DFT results

When the reaction Si-O-H* + Zr(NMe2)4 → Si-O-Zr(NMe2)3* + HNMe2 (next cycle's ligand exchange; following O-H* + SiCl4 → O-SiCl3* + HCl and then O-SiCl3* + H2O → O-SiCl2(OH)* + HCl and then O-SiCl2(OH)* + H2O → O-SiCl(OH)2* + HCl and then O-SiCl(OH)2* + H2O → O-Si(OH)3* + HCl; the grafted Si is bonded to one O of the surface) on α-cristobalite SiO2(101) with 4.9 single silanols per nm² (1.63 nm² cell) is calculated with r2SCAN+rVV10, the E_HOMO − E_vac of the slab before the reaction step is -7.95 eV, the vacuum-aligned lowest empty level of the slab before the surface reaction is -1.39 eV, the ε_HOMO of the product slab relative to the vacuum level after removal of any volatile product is -5.09 eV and the lowest unoccupied eigenvalue of the final-state slab (E_vac = 0, any gas-phase product removed) is -1.33 eV.